Calculated properties

| Formula | Space group | Case | measured | Theory | Remark | Result |
|---|---|---|---|---|---|---|
| iridium silicide IrSi₂ | C2/m | - | - | DFT (r2SCAN) | - | volume per atom 14.8 Å³ per atom |
| Na₃Ba₄AgTe₄F₄ | P-42m | - | - | hybrid DFT (HSE06) | - | calculated energy gap including spin-orbit interaction 2.91 eV |
| AuCu3-type YIn3 | Pm-3m | interstitial H | - | DFT (r2SCAN) | - | Eb of one added H atom -0.67 eV; volume occupied by a single inserted H atom 6.3 Å3; ΔM_tot of the cell on adding one H atom 0.00 μ_B |
| cubic strontium iron molybdenum oxide | - | - | Sr2FeMoO6 (double perovskite, P4/mmm): density 5714 kg/m³, or 5.714 g/cm³ | DFT (r2SCAN) | - | volumetric mass density 5.72 g/cm3; energy above the convex hull of competing phases -5 meV per atom; E_coh 5.68 eV atom⁻¹; electronic density of states at the Fermi level N(EF) 0.16 per eV per atom |
| Cr₂GeO₆ | P4₂/mnm | u: 8.0, double counting: following, kelvin: 600 | - | r2SCAN+DMFT at 600 K with U = 8 eV | - | magnetic-ion PDOS normalized to the total DOS at the poorer DMFT gap edge (0 when the gap is absent or determined by a wide band) 0.00 % |
| intermetallic NaPt | R-3m | - | - | DFT (r2SCAN) | - | volumetric mass density 10.97 g/cm3; energy above the convex hull of competing phases 101 meV per atom; E_coh 3.61 eV atom⁻¹; electronic density of states at the Fermi level N(EF) 0.32 per eV per atom |
| zirconium rhodium antimonide ZrRhSb | Pnma | compare: structure | - | RPBE | - | volume V from the Hammer–Hansen–Nørskov functional (RPBE) 19.71 Å³ per atom; RPBE formation energy -0.791 eV atom⁻¹ |
| CaGa2O4 | P21/c | (11-1) surface | - | DFT (r2SCAN) | - | E_surf 1.22 J m-2 |
| mercury gallium oxide HgGa₂O₄ | Fd-3m | - | - | HSEsol | - | calculated energy band gap 2.24 eV |
| UZr3C4 | Cmmm | - | - | DFT (r2SCAN) | the magnetic order is undecided | net spin moment 0.00 Bohr magnetons per atom |
| Hg13Te2 | P-3m1 | - | - | r2SCAN+rVV10 | - | ΔEf 0.01 eV atom⁻¹ |
| ZnBe2S3 | P31 | - | - | hybrid DFT (HSE06) | - | calculated energy band gap 4.78 eV |
| BeCN₂ | P2₁/c | - | - | hybrid DFT (HSE06) | - | calculated energy band gap 2.75 eV |
| yttrium carbide Y₄C₃ | I-43d | - | - | DFT (r2SCAN) | - | net spin moment 0.00 Bohr magnetons per atom |
| intermetallic Mn₃Al₄ | Immm | - | - | DFT (r2SCAN) | - | Fermi velocity (RMS average) 3.20 10⁵ m/s; plasma frequency along the a axis 2.39 eV; plasma frequency along the b axis 3.89 eV; ħω_p,c 3.00 eV |
| (02-21) Pd₄Ge₃As₉ surface | R3 | - | - | DFT (r2SCAN) | on the GeAs3 side of (02−21), S next to Ge, H to As | r2SCAN activation energy for dissociation of adsorbed H₂S 0.07 eV; DFT-r2SCAN transition-state energy for bond cleavage in H₂S -0.34 eV; r2SCAN energy of H₂S fragments coadsorbed on neighboring sites -0.71 eV |